Calculated properties

Mo2IrB2 in Pnnm, crystal structure from r2SCAN, cell edges c, a, b in order of increasing length by PBEsol + Boltzmann transport with a constant mean free path (remark: not checked against measurements) -> orbital MR (B ⊥ I, Bλ = 100 T nm, three-axis average) 2.9 %, orbital MR (B ⊥ I, Bλ = 1000 T nm, three-axis average) 55 %, orbital magnetoresistance with field parallel to current (average of three axes, B times mean free path = 100 T nm) 1.1 %, orbital magnetoresistance with field parallel to current (average of three axes, B times mean free path = 1000 T nm) 19 %
HP-LaPdSn, r2SCAN-relaxed structure by PBEsol + Boltzmann transport with a constant mean free path (remark: not checked against measurements) -> orbital MR (B ⊥ I, Bλ = 100 T nm, three-axis average) 0.92 %, orbital MR (B ⊥ I, Bλ = 1000 T nm, three-axis average) 53 %, orbital magnetoresistance with field parallel to current (average of three axes, B times mean free path = 100 T nm) 0.096 %, orbital magnetoresistance with field parallel to current (average of three axes, B times mean free path = 1000 T nm) 1.9 %
Sc5Re2C7 in Cmmm, crystal structure from r2SCAN, cell edges c, a, b in order of increasing length by r²SCAN + Boltzmann transport with a constant mean free path (remark: not checked against measurements) -> orbital MR (B ⊥ I, Bλ = 100 T nm, three-axis average) 1.7 %, orbital MR (B ⊥ I, Bλ = 1000 T nm, three-axis average) 53 %, orbital magnetoresistance with field parallel to current (average of three axes, B times mean free path = 100 T nm) 0.91 %, orbital magnetoresistance with field parallel to current (average of three axes, B times mean free path = 1000 T nm) 20 %
RhPb2 in I4/mcm, r2SCAN structure by r²SCAN + SOC + Boltzmann transport with a constant mean free path (remark: not checked against measurements) -> orbital MR (B ⊥ I, Bλ = 100 T nm, three-axis average) 2.1 %, orbital MR (B ⊥ I, Bλ = 1000 T nm, three-axis average) 61 %, orbital magnetoresistance with field parallel to current (average of three axes, B times mean free path = 100 T nm) 1.1 %, orbital magnetoresistance with field parallel to current (average of three axes, B times mean free path = 1000 T nm) 19 %
RhBi3 in Pnma, r2SCAN cell and atomic positions, with c > a > b by r²SCAN + Boltzmann transport with a constant mean free path (remark: not checked against measurements; without dispersion, so weakly bound layers or chains may lie too far apart) -> orbital MR (B ⊥ I, Bλ = 100 T nm, three-axis average) 2.2 %, orbital MR (B ⊥ I, Bλ = 1000 T nm, three-axis average) 58 %, orbital magnetoresistance with field parallel to current (average of three axes, B times mean free path = 100 T nm) 0.94 %, orbital magnetoresistance with field parallel to current (average of three axes, B times mean free path = 1000 T nm) 21 %
B20 RhGe in P213, r2SCAN structure by LAK + Boltzmann transport with a constant mean free path (remark: not checked against measurements) -> orbital MR (B ⊥ I, Bλ = 100 T nm, three-axis average) 1.8 %, orbital MR (B ⊥ I, Bλ = 1000 T nm, three-axis average) 110 %, orbital magnetoresistance with field parallel to current (average of three axes, B times mean free path = 100 T nm) 0.42 %, orbital magnetoresistance with field parallel to current (average of three axes, B times mean free path = 1000 T nm) 12 %
PdBe12 in I4/mmm, r2SCAN-relaxed structure by PBEsol + Boltzmann transport with a constant mean free path (remark: not checked against measurements) -> orbital MR (B ⊥ I, Bλ = 100 T nm, three-axis average) 1.4 %, orbital MR (B ⊥ I, Bλ = 1000 T nm, three-axis average) 44 %, orbital magnetoresistance with field parallel to current (average of three axes, B times mean free path = 100 T nm) 0.36 %, orbital magnetoresistance with field parallel to current (average of three axes, B times mean free path = 1000 T nm) 8.6 %
TiReSi in P-62m, r2SCAN structure by r²SCAN + Boltzmann transport with a constant mean free path (remark: not checked against measurements) -> orbital MR (B ⊥ I, Bλ = 100 T nm, three-axis average) 0.92 %, orbital MR (B ⊥ I, Bλ = 1000 T nm, three-axis average) 35 %, orbital magnetoresistance with field parallel to current (average of three axes, B times mean free path = 100 T nm) 0.58 %, orbital magnetoresistance with field parallel to current (average of three axes, B times mean free path = 1000 T nm) 14 %
Ta2Se in P4/nmm, r2SCAN-relaxed structure by LAK + Boltzmann transport with a constant mean free path (remark: not checked against measurements; without dispersion, so weakly bound layers or chains may lie too far apart) -> orbital MR (B ⊥ I, Bλ = 100 T nm, three-axis average) 2.6 %, orbital MR (B ⊥ I, Bλ = 1000 T nm, three-axis average) 78 %, orbital magnetoresistance with field parallel to current (average of three axes, B times mean free path = 100 T nm) 0.77 %, orbital magnetoresistance with field parallel to current (average of three axes, B times mean free path = 1000 T nm) 19 %
Na3Hg2 in P42/mnm, r2SCAN-relaxed structure by r²SCAN + Boltzmann transport with a constant mean free path (remark: not checked against measurements) -> orbital MR (B ⊥ I, Bλ = 100 T nm, three-axis average) 5.7 %, orbital MR (B ⊥ I, Bλ = 1000 T nm, three-axis average) 95 %, orbital magnetoresistance with field parallel to current (average of three axes, B times mean free path = 100 T nm) 3.2 %, orbital magnetoresistance with field parallel to current (average of three axes, B times mean free path = 1000 T nm) 34 %
Cu5Sn2Te7 in C2, r2SCAN structure, axes b < c < a by PBEsol + Boltzmann transport with a constant mean free path (remark: not checked against measurements; without dispersion, so weakly bound layers or chains may lie too far apart) -> orbital MR (B ⊥ I, Bλ = 100 T nm, three-axis average) 2.6 %, orbital MR (B ⊥ I, Bλ = 1000 T nm, three-axis average) 54 %, orbital magnetoresistance with field parallel to current (average of three axes, B times mean free path = 100 T nm) 1.7 %, orbital magnetoresistance with field parallel to current (average of three axes, B times mean free path = 1000 T nm) 29 %
BaAg in Pnma, structure optimized with r2SCAN, axes chosen so that a > c > b by LAK + Boltzmann transport with a constant mean free path (remark: not checked against measurements) -> orbital MR (B ⊥ I, Bλ = 100 T nm, three-axis average) 3.3 %, orbital MR (B ⊥ I, Bλ = 1000 T nm, three-axis average) 92 %, orbital magnetoresistance with field parallel to current (average of three axes, B times mean free path = 100 T nm) 1.9 %, orbital magnetoresistance with field parallel to current (average of three axes, B times mean free path = 1000 T nm) 35 %
Re3N in P-6m2, r2SCAN structure by PBEsol + Boltzmann transport with a constant mean free path (remark: not checked against measurements) -> orbital MR (B ⊥ I, Bλ = 100 T nm, three-axis average) 0.18 %, orbital MR (B ⊥ I, Bλ = 1000 T nm, three-axis average) 8.8 %, orbital magnetoresistance with field parallel to current (average of three axes, B times mean free path = 100 T nm) 0.049 %, orbital magnetoresistance with field parallel to current (average of three axes, B times mean free path = 1000 T nm) 2.3 %
Zr5Ge3 in P63/mcm, r2SCAN-relaxed structure by LAK + Boltzmann transport with a constant mean free path (remark: not checked against measurements) -> orbital MR (B ⊥ I, Bλ = 100 T nm, three-axis average) 1.7 %, orbital MR (B ⊥ I, Bλ = 1000 T nm, three-axis average) 40 %, orbital magnetoresistance with field parallel to current (average of three axes, B times mean free path = 100 T nm) 0.59 %, orbital magnetoresistance with field parallel to current (average of three axes, B times mean free path = 1000 T nm) 12 %
ZrNi2Si2 in I4/mmm, r2SCAN-relaxed structure by LAK + Boltzmann transport with a constant mean free path (remark: not checked against measurements) -> orbital MR (B ⊥ I, Bλ = 100 T nm, three-axis average) 0.75 %, orbital MR (B ⊥ I, Bλ = 1000 T nm, three-axis average) 25 %, orbital magnetoresistance with field parallel to current (average of three axes, B times mean free path = 100 T nm) 0.37 %, orbital magnetoresistance with field parallel to current (average of three axes, B times mean free path = 1000 T nm) 16 %
CaHg2 in P6/mmm, r2SCAN-relaxed structure by PBEsol + Boltzmann transport with a constant mean free path (remark: not checked against measurements) -> orbital MR (B ⊥ I, Bλ = 100 T nm, three-axis average) 1.8 %, orbital MR (B ⊥ I, Bλ = 1000 T nm, three-axis average) 37 %, orbital magnetoresistance with field parallel to current (average of three axes, B times mean free path = 100 T nm) 0.69 %, orbital magnetoresistance with field parallel to current (average of three axes, B times mean free path = 1000 T nm) 12 %